DFT results

ZnAl2Se2S2 (P-42m) / DFT-PBEsol / density: 3.731 g/cm³ / lattice constant a: 5.285 Å / lattice constant c: 10.88 Å / mean distance from Al to its 4 nearest neighbours: 2.343 Å
In3Al3N4P2 (P1), neutral Al vacancy (site 2 of 3), 24-site supercell / optB88-vdW / net spin moment of the cell: 0.938 μB / largest spin moment on one atom: 0.228 μB
Co5Pt2 (C2/m), (001)-oriented surface, 11.4 Å thick / DFT-HSE06 / magnetic moment: 1.61 μB per atom
TaTiV3Cu (R3m) / DFT (LDA) (remark: doubtful: it includes the strain energy of another functional's geometry) / energy of mixing from Ti2V3Cu and Ta2V3Cu in the R-3m structure: 3.600 meV/atom
Mg2RuH4 (Cmcm), Mn substitutional on Ru, 1 in every 8 substituted / r²SCAN+rVV10 / substitution energy: 1.64 eV
Sc2IrAl (Fm-3m), neutral Ir vacancy, 32-atom simulation cell, with respect to the elemental phases / MACE-MPA-0 (machine-learned potential) / formation energy: 2.69 eV
Hf2TiInN (P4/mmm), W substitutional on Ti, 1 in every 6 substituted / r²SCAN+SOC / substitution energy: 1.73 eV
Nb3Cu (P4/nmm), neutral Nb vacancy (next to 1 Cu and 13 Nb), 32-atom simulation cell, Cu-rich chemical potentials / DFT-r2SCAN / formation energy: 3.04 eV
Pb2SSe (Pmmm), Sb substitutional on Se (site 2 of 2), 1 in every 6 substituted / DFT-HSE06 / substitution energy: 2.13 eV
In2GaP2As (P-3m1) / PET-OMat-S (machine-learned potential) / elastic constant C11: 65.16 GPa / elastic constant C12: 100.4 GPa / elastic constant C13: 51.58 GPa / elastic constant C33: 99.79 GPa / elastic constant C44: 36.70 GPa
Ru2Pt5AgAl7 (Cm), neutral Pt vacancy (site 5 of 5), 45-site supercell / AM05 / density of states within about 0.4 eV of the Fermi level: 0.479 states/eV per atom
IrSbP (P2_1/c), (010)-oriented surface, 12.3 Å thick / DFT (LDA) (remark: doubtful: it includes the strain energy of another functional's geometry) / surface energy: 1.72 J/m²